First-principles data

At the PET-OMAD-S (machine-learned potential) level, tetragonal TiHfSr3O7 (space group I4mm) (-1.2% uniaxial deformation along [100]) shows a total energy per atom referenced to zero strain of 1.692 meV/atom and a uniaxial tensile stress (negative in compression) of -3.324 GPa. At the r²SCAN level, K2TaNbO6 (space group P4mm) (-1% biaxial strain in the (001) plane) shows a total energy per atom referenced to zero strain of 3.764 meV/atom and a direction-averaged in-plane stress σip (positive for tension) of -4.316 GPa. At the PET-OMat-S (machine-learned potential) level, a two-dimensional (2D) nanosheet of vanadium disulfide (VS2) (uniaxially strained in-plane by +3%, normal to a shortest lattice vector, remaining dimensions unchanged) shows a total energy per atom referenced to zero strain of 6.631 meV/atom and a uniaxial stress (tension positive) of 2.399 N/m. According to MACE-MPA-0 (machine-learned potential), a two-dimensional (2D) nanosheet of MoHfS4 (+2.25% in-plane biaxial strain) has a total energy per atom referenced to zero strain of 12.53 meV/atom and a mean in-plane stress (σxx + σyy)/2 (negative in compression) of 2.649 N/m. According to PBEsol, Hf2Sn2SeS7 (space group P1) (+0.5% biaxial strain in the (001) plane) has a total energy per atom referenced to zero strain of 0.383 meV/atom and a direction-averaged in-plane stress σip (positive for tension) of 0.678 GPa. According to PBE, rhombohedral MgSrS2 (space group R-3m) (+2% axial strain along [11-20] at fixed cross-section) has a total energy per atom referenced to zero strain of 2.477 meV/atom and a uniaxial tensile stress (negative in compression) of 1.828 GPa. According to SCAN, cubic LaAlO3 (space group Pm-3m) (+1.6% uniaxial strain along [111]) has a total energy per atom referenced to zero strain of 3.342 meV/atom and a uniaxial tensile stress (negative in compression) of 6.117 GPa. At the PET-MAD-S 1.6 (machine-learned potential) level, Zr4CN3 (space group Pm-3m) (+2.4% biaxial strain in the (001) plane, other dimensions held) shows a total energy per atom referenced to zero strain of 23.11 meV/atom and a direction-averaged in-plane stress σip (positive for tension) of 11.93 GPa. According to PET-OMat-S+D3(BJ) (machine-learned potential), orthorhombic bismuth selenide (Bi2Se3) (space group Pnma) (-4.5% (010) biaxial strain) has a total energy per atom referenced to zero strain of 25.19 meV/atom and a direction-averaged in-plane stress σip (positive for tension) of -3.390 GPa. At the PBEsol level, orthorhombic GaSc4YN6 (space group Cmmm) (+1.6% (010) biaxial strain) shows a total energy per atom referenced to zero strain of 6.965 meV/atom and a direction-averaged in-plane stress σip (positive for tension) of 5.824 GPa. At the PBE level, YInN2 (space group P4/mmm) (+1% uniaxial strain along [110]) shows a total energy per atom referenced to zero strain of 0.824 meV/atom and a uniaxial tensile stress (negative in compression) of 2.097 GPa. At the PBE level, a two-dimensional (2D) nanosheet of molybdenum diselenide (MoSe2) (+2% in-plane uniaxial strain perpendicular to the shortest lattice vector) shows a total energy per atom referenced to zero strain of 3.908 meV/atom and a uniaxial stress (tension positive) of 1.918 N/m. At the EAM (force field) level, tetragonal CuCoTi2 (space group P4/mmm) (-1% uniaxial deformation along [100]) shows a total energy per atom referenced to zero strain of 0.177 meV/atom and a uniaxial tensile stress (negative in compression) of -0.367 GPa. According to PBE+D3(BJ), monoclinic ordered RuCl1.5Br1.5 (space group Pm) (-0.5% (001) biaxial strain) has a total energy per atom referenced to zero strain of 0.122 meV/atom and a direction-averaged in-plane stress σip (positive for tension) of -0.306 GPa. According to PBE, Pd2Ni2GeSi3 (space group Pm) (-3.6% biaxial strain in the (010) plane) (remark: doubtful) has a total energy per atom referenced to zero strain of 12.80 meV/atom. At the MACE-MPA-0 (machine-learned potential) level, rhombohedral Si3C (space group R3m) (-1.5% uniaxial deformation along [1-100]) shows a total energy per atom referenced to zero strain of 0.809 meV/atom and a uniaxial tensile stress (negative in compression) of -1.109 GPa.